Computed values

- the reaction CH3C(O)CHCCH2* → CH3C(O)CHCCH* + H* on Al/Ir-terminated IrAl(110): r2SCAN+rVV10//rev-vdW-DF2 (remark: not checked against measurements) reaction energy (each species adsorbed separately) -0.85 eV
- hydrogenation of the surface acac ligand to Hacac* by CH₃CH₂OH*, leaving CH₃CH₂O*, on Mo(110), Hacac: acetylacetone (enol), acac: acetylacetonate: r2SCAN+rVV10//rev-vdW-DF2 (remark: not checked against measurements) reaction energy (each species adsorbed separately) -0.43 eV
- dissociation of adsorbed PtI₂ into adsorbed PtI and an adsorbed I atom on Si-terminated PtSi(011) (axes b < a < c): RPBE//rev-vdW-DF2 (remark: this method puts whole depositions too far uphill) reaction energy (each species adsorbed separately) -0.48 eV
- the reaction SiH4* + F* → SiH3* + HF* on W(110): rev-vdW-DF2 (remark: not checked against measurements) reaction energy (each species adsorbed separately) 1.26 eV